With DFT (r2SCAN), we obtain for TaFeAs in F-43m a density of 11.45 g/cm³, an energy above competing phases of 47 meV/atom and a cohesive energy of 5.51 eV/atom.
Calculations on a (170) slab of Ta5W2Mo2B2 (tantalum tungsten molybdenum boride) in Cmmm with DFT (r2SCAN) yield a surface energy of 3.4 J/m².
With DFT (PBEsol), we obtain for La4Bi2Sb (lanthanum bismuth antimonide) in I-42d a density of 8.03 g/cm³, an energy above competing phases of 0 meV/atom and a states at Fermi level of 1.18 per eV per atom.
With DFT (r2SCAN), we obtain for TlGdTi2O6 (thallium gadolinium titanium oxide) in Cmc21 a theoretical band gap of 2.1 eV.
With Boltzmann equation in PET-MAD, on a structure that the potential relaxed and DFT didn't, we obtain for HgBe5Pd2Te8 (mercury beryllium palladium telluride) in P-4m2 (temperature: 300) a share of the lattice thermal conductivity that is tunnelling between modes at 300 K by the Boltzmann equation in a learned potential of 3.52 %, a share of the heat-carrying phonons' scattering that is by four-phonon collisions at 300 K by the Boltzmann equation in a learned potential of 13.3 %, a free path beyond which half of the heat is carried at 300 K by the Boltzmann equation in a learned potential of 24.5 nm, a lattice thermal conductivity along a at 300 K by the Boltzmann equation in a learned potential of 5.70 W/(m K), a lattice thermal conductivity along b at 300 K by the Boltzmann equation in a learned potential of 5.70 W/(m K) and a lattice thermal conductivity along c at 300 K by the Boltzmann equation in a learned potential of 0.73 W/(m K).
Calculations on the (010) surface of Cu2CdSiSeS3 in Cm with r2SCAN+rVV10 yield a surface energy of 0.8 J/m².
Calculations on manganese(II) fluoride in C2/m with r2SCAN+U yield a shear modulus of 34.9 GPa and a Young's modulus of 93.4 GPa. Measurements on MnF2 (rutile, P42/mnm) find a shear modulus of 30.8 GPa (298 K, Hill average from single-crystal elastic constants, ultrasonic pulse).
With DFT (r2SCAN), we obtain for TiAlB4 (titanium aluminum boride) in P6/mmm a bulk modulus of 223 GPa.
Calculations on BiRe2O6 in C2/c with DFT (r2SCAN) yield a density of 10.26 g/cm³, an energy above competing phases of -10 meV/atom, a cohesive energy of 5.38 eV/atom and a states at Fermi level of 0.25 per eV per atom.
With an optimally tuned hybrid with spin-orbit coupling, we obtain for ZnSi7P2 in I-4m2 a theoretical band gap of 0.9 eV.
With DFT (r2SCAN), we obtain for Al2BaSb2O7 in R32 an electronic permittivity by r2SCAN of 3.30.
With mBJ, we obtain for HfPr2As2F4 in P-3m1 (remark: 4f levels left out) a theoretical excess of the least direct gap over the band gap in mBJ of 0.77 eV.